{"compound": "Si0.5Ge0.5(100)-(2×1), with one H on each dimer atom, then modified (added HF: 3.3 per nm²)", "system": "recoil ejection of F from the surface, kick along the outward normal to the F atom, which has 1 F-Si bond to the surface and is outermost, 1.22 nm² cell at 0 K, one trajectory after a recoil of 8.195 eV", "method": "r2SCAN molecular dynamics", "displacement of F along the outward surface normal after 76.06 fs [angstrom]": 3.51}
{"compound": "4.9 nm⁻² single-silanol α-cristobalite SiO2(101) modified by 0.6 nm⁻² HF", "system": "recoil ejection of F from the surface, PKA: F with 1 F–Si bond to the surface, depth from topmost atom: 1.62 Å, E_PKA = 8.628 eV, direction: outward normal, cell: 1.63 nm², temperature: 0 K, one trajectory", "method": "r2SCAN molecular dynamics", "displacement of F along the outward surface normal after 5.99 fs [angstrom]": 0.54, "displacement of F along the outward surface normal after 12.99 fs [angstrom]": 1.07, "displacement of F along the outward surface normal after 19.84 fs [angstrom]": 1.51, "displacement of F along the outward surface normal after 30.34 fs [angstrom]": 2.07, "displacement of F along the outward surface normal after 39.34 fs [angstrom]": 2.51, "displacement of F along the outward surface normal after 51.34 fs [angstrom]": 3.04}